compound  space group  system  theory  remark  result
BeCd3Se4  P-43m  -  HSE06  -  incompressibility 56 GPa
Ca3Cu7Ga2  C2/m  neutral Ca vacancy defect (20-fold site), 36-atom host supercell  PBEsol  -  DOS within ~0.4 eV of E_F 0.455 states/eV per atom
La2O  P4/mmm  (110) surface, 10.2 Å film  HISS  -  E_vac − E_F 2.43 eV
YSc5N6  P4/mmm  neutral Y-on-Sc antisite (site 3 of 3), 48-atom cell  revPBE0  -  calculated max. energy gap near E_F 1.627 eV; calculated energy gap between occupied and unoccupied states 1.627 eV
BaLa2ZnS5  I4/mcm  Ce on the La site, 1 out of 8  HSE06  doubtful  calculated max. energy gap near E_F 2.098 eV
NbIr5Ga4  P4/mmm  (110) surface plane, 6.2-Å-thick slab  HSE06  -  E_vac − E_F 4.86 eV
La3BiO  R-3m  H on the O site, 1 out of 9  PBEsol  -  substitution energy 5.16 eV
Nb2Ru  I4/mmm  neutral Nb vacancy defect, Ru-rich environment, 27 atoms per supercell  SOGGA  doubtful: it includes the strain energy of another functional's geometry  defect formation enthalpy ΔH_f 2.32 eV
Y2Pt4ZnGa3  C222  In on the Ga site (8-fold site), 1 out of 9  AM05  -  DOS within ~0.4 eV of E_F 0.462 states/eV per atom
ordered Mo0.5W0.5Pt2  C2/m  -  r2SCAN  -  a 4.831 Å; b-axis lattice constant 8.311 Å; unit-cell edge length c 2.768 Å; D_calc 19.32 g/cc; average nearest-neighbor distance 2.731 Å; mean separation ⟨d⟩ between tungsten and its 12 closest neighbors 2.775 Å
tellurium trioxide  C2/m  atomically thin sheet, 1-layer slab  r2SCAN+rVV10  -  VBM depth below vacuum 9.64 eV
GaAl5As6  C222  B on the Al site (site 1 of 3), 1 out of 10  HSE06  -  calculated max. energy gap near E_F 1.866 eV; calculated energy gap between occupied and unoccupied states 1.866 eV
Rb2MgCl2Br2  I4/mmm  (100) surface, 7.5 Å film  TASK  -  VBM depth below vacuum 5.88 eV
RuCoGaGe  F-43m  -  r2SCAN  -  a 5.882 Å
barium tungstate  C2/c  Ge on the W site, 1 out of 4  EV93  -  total magnetic moment per cell 1.998 Bohr magnetons; maximum local spin moment 0.583 Bohr magnetons
ordered YTe0.5S0.5  R3m  Se on the Te site, 1 out of 13  PBEsol  -  substitution energy -0.65 eV